Computed values

Q: What does r²SCAN+rVV10//rev-vdW-DF2 give for C$_{2}$H$_{6}$* dissociation to C$_{2}$H$_{5}$* + H* on the Al$_{3}$Sc(111) surface exposing both Al and Sc (remark: the same calculation in rev-vdW-DF2 missed its lab check)?
A: The transition-state energy relative to the adsorbed reactant is 1.38 eV and the transition-state energy referenced to the vapor-phase reactant is 1.06 eV.

Q: What does r²SCAN+rVV10//rev-vdW-DF2 give for CH$_{2}$CO(ads) → CHCO(ads) + H(ads) on the Mo(110) surface (remark: the same calculation in rev-vdW-DF2 missed its lab check)?
A: The transition-state energy relative to the adsorbed reactant is 0.55 eV and the transition-state energy referenced to the vapor-phase reactant is -2.52 eV.

Task: estimate the optB88-vdW//rev-vdW-DF2 result for the reaction Ti(N(CH3)2)2(NH3)* → Ti(N(CH3)2)2* + NH3* on N/Ti-terminated TiN(100) (remark: the same calculation in rev-vdW-DF2 missed its lab check).
Answer: transition-state energy relative to the adsorbed reactant 0.55 eV

Q: What does optB88-vdW//rev-vdW-DF2 give for the reaction Ru(C2H4)F4* → RuF4* + C2H4* on Ru(0001) (remark: the same calculation in rev-vdW-DF2 missed its lab check)?
A: The transition-state energy relative to the adsorbed reactant is 0.83 eV.

Q: What does optB88-vdW//rev-vdW-DF2 give for SiCl$_{3}$N(CH$_{3}$)$_{2}$(ads) → SiCl$_{2}$N(CH$_{3}$)$_{2}$(ads) + Cl(ads) on hexagonal MoSi$_{2}$(10$\bar{1}$1) (Si termination) (remark: the same calculation in rev-vdW-DF2 missed its lab check; the saddle is mainly another motion than the bond's breaking)?
A: The transition-state energy relative to the adsorbed reactant is 0.75 eV and the transition-state energy referenced to the vapor-phase reactant is -0.05 eV.

Task: estimate the r²SCAN+rVV10//rev-vdW-DF2 result for CH$_{2}$C(ads) → CHC(ads) + H(ads) on the Ir(111) surface (remark: the same calculation in rev-vdW-DF2 missed its lab check).
Answer: transition-state energy relative to the adsorbed reactant 1.46 eV

Q: What does RPBE//rev-vdW-DF2 give for the dissociation of adsorbed CH$_{3}$CH(CH$_{3}$)OH into adsorbed CH$_{3}$CH(CH$_{2}$)OH and H on CO-precovered Rh(111) (9.9 CO per nm²) (slab area 1.01 × 10⁻¹⁴ cm² per cell) (remark: the reactant is unbound in this method, so this means little)?
A: The transition-state energy relative to the adsorbed reactant is 1.43 eV.

Q: What does rev-vdW-DF2 give for the reaction Ti(CH3NCH2)* → Ti* + CH3NCH2* on Si-terminated C54-TiSi2(111) (remark: this method missed its lab check; the saddle has no imaginary mode on a rigid slab; an earlier saddle may be higher)?
A: The transition-state energy relative to the adsorbed reactant is 0.89 eV.

Task: estimate the r²SCAN+rVV10//rev-vdW-DF2 result for the reaction Mo(NH3)(OH)* → Mo(NH2)(OH)* + H* on Mo/N-terminated β-Mo2N(001) (remark: the same calculation in rev-vdW-DF2 missed its lab check).
Answer: transition-state energy relative to the adsorbed reactant 0.65 eV

Task: estimate the r²SCAN+rVV10//rev-vdW-DF2 result for the dissociation of adsorbed AlI into adsorbed Al and adsorbed I on Al/Ni-terminated NiAl(110) (remark: the same calculation in rev-vdW-DF2 missed its lab check).
Answer: transition-state energy relative to the adsorbed reactant 0.80 eV and transition-state energy referenced to the vapor-phase reactant -2.15 eV

Q: What does RPBE//rev-vdW-DF2 give for the reaction CH3CHOH* → CH2CHOH* + H* on Ni(111)?
A: The transition-state energy relative to the adsorbed reactant is 0.72 eV.

Q: What does RPBE//rev-vdW-DF2 give for SiFN(CH$_{3}$)$_{2}$* dissociation to SiN(CH$_{3}$)$_{2}$* + F* on the NiSi(111) surface exposing both Ni and Si (remark: the surface itself rearranges)?
A: The transition-state energy relative to the adsorbed reactant is 0.75 eV.

Q: What does RPBE//rev-vdW-DF2 give for the reaction Rh(Me-amd)(CO)2* → Rh(Me-amd)(CO)* + CO* on Al/Rh-terminated RhAl(110) (Me-amd: N,N'-dimethylacetamidinate)?
A: The transition-state energy relative to the adsorbed reactant is 0.25 eV and the transition-state energy referenced to the vapor-phase reactant is -0.75 eV.

Task: estimate the optB88-vdW//rev-vdW-DF2 result for the reaction SiN* → N* + Si* on Si-terminated CoSi2(111) (remark: the same calculation in rev-vdW-DF2 missed its lab check; the surface itself rearranges).
Answer: transition-state energy relative to the adsorbed reactant 1.28 eV

Task: estimate the rev-vdW-DF2 result for the reaction CH3NCH* → CH2NCH* + H* on Si-terminated TaSi2(10-12) (remark: this method missed its lab check).
Answer: transition-state energy relative to the adsorbed reactant 1.24 eV

Q: What does r²SCAN+rVV10//rev-vdW-DF2 give for the reaction W((CH3)3CN)(N(CH3)2)* → W((CH3)3CN)* + N(CH3)2* on W(110) (remark: the same calculation in rev-vdW-DF2 missed its lab check)?
A: The transition-state energy relative to the adsorbed reactant is 1.31 eV.